First-principles data

KLiTe (P4/nmm) / LDA / formation energy -1.12 eV per atom
cubic CdO (No. 225), under 4 GPa / PBEsol / longitudinal speed of sound in a polycrystal 5.302 km/s / transverse speed of sound in a polycrystal 2.506 km/s / elastic Debye temperature 359.7 K; vs experiment: CdO (cubic, Fm-3m) at ambient pressure: Debye temperature = 415 K
tetragonal CdTi (No. 129), under biaxial strain of +1% in the (001) plane / r²SCAN / density of states within about 0.2 eV of the Fermi level 0.589 states/eV per atom / mean Fermi velocity 3.562 10⁵ m/s / Drude plasma energy (mean over directions) 4.169 eV / Drude plasma energy (in the basal plane) 4.363 eV / Drude plasma energy (along c) 3.751 eV / resistivity times mean free path, ρλ (mean over directions) 15.61 10⁻¹⁶ Ω m²
zinc-blende InP (No. 216), uniaxial strain ∥ [111]: +1% / Vashishta (force field) / lowest optical phonon at the zone centre (negative if imaginary) 315.1 cm⁻¹